DFT results

Task: estimate the DFT-r2SCAN result for Fe4Pt (I4/m).
Answer: ρ 11.02 g cm⁻³, energy above the lowest-energy combination of other phases 5 meV per atom, E_coh 5.03 eV per atom and total DOS at the Fermi energy 0.53 per eV per atom

Task: estimate the DFT-r2SCAN result for Ta2VO6 (P42/mnm).
Answer: ρ 8.15 g cm⁻³, energy above the lowest-energy combination of other phases -46 meV per atom and E_coh 7.15 eV per atom

Task: estimate the DFT-r2SCAN result for Mg4TiN4 (P-1).
Answer: ρ 3.13 g cm⁻³, energy above the lowest-energy combination of other phases 34 meV per atom and E_coh 4.58 eV per atom

Q: What does DFT-r2SCAN give for CuNi3O6 (P-1)?
A: The ρ is 5.47 g cm⁻³, the energy above the lowest-energy combination of other phases is 27 meV per atom, the E_coh is 4.44 eV per atom and the total DOS at the Fermi energy is 0.16 per eV per atom.

Task: estimate the DFT-r2SCAN result for CuGa2AsS2 (I-4m2).
Answer: ρ 4.74 g cm⁻³, energy above the lowest-energy combination of other phases 39 meV per atom and E_coh 3.65 eV per atom

Q: What does r2SCAN+U give for CaNi2F6 (P-31m)?
A: The ρ is 3.95 g cm⁻³ and the energy above the lowest-energy combination of other phases is 15 meV per atom.

Q: What does DFT-r2SCAN give for LaCu4Al (Cmmm)?
A: The ρ is 7.17 g cm⁻³, the energy above the lowest-energy combination of other phases is -4 meV per atom, the E_coh is 4.13 eV per atom and the total DOS at the Fermi energy is 0.48 per eV per atom.

Task: estimate the DFT-r2SCAN result for Li2SbSe3 (P-1).
Answer: ρ 4.13 g cm⁻³, energy above the lowest-energy combination of other phases 35 meV per atom and E_coh 3.02 eV per atom